Formula  Method  Remark  Energy of the defect at the boundary minus that of the same defect in bulk Al3Sc [eV]
diffusion of the pair of substitutional Mo and a vacancy on Al sites along the Σ5 (210)[001] symmetric tilt grain boundary in L12 Al3Sc  GGA-PBEsol  not checked against measurements  -1.28